Calculated properties

r2SCAN+rVV10 predicts that a freestanding (110)-oriented HfO2 thin film 8 cation layers thick, cut from the ferroelectric orthorhombic Pca2_1 phase (polar axis c, with 3 NH3 taken up on each face per 36 Å² cell) (remark: the same calculation in HSE06 missed its lab check; some molecules are loosely bound and turn easily; sensitive to the arrangement of H; the k-mesh can miss a band edge) has an average bulk-referenced IP of the two surfaces of 5.43 eV.
r2SCAN+rVV10 predicts that a freestanding (001)-oriented HfO2 thin film 6 cation layers thick, cut from the ferroelectric orthorhombic Pca2_1 phase (polar axis c, 1×2 cell, with 2 × (OH⁻ added on the positive face and H⁺ added on the negative face), doped with 1 La for Hf and 1 F for O per 52 Å² cell, dopants in the outermost cation layer at the polarization's negative face) (remark: not checked against measurements; sensitive to the arrangement of H; the k-mesh can miss a band edge) has an ionization energy at the positive polar face of 6.90 eV, an IE of the P⁻ face of 5.59 eV, an electron affinity χ of the positively poled surface of 2.54 eV, an electron affinity of the negative polar surface of 1.23 eV and a calculated energy band gap (counting any surface states) of 4.36 eV.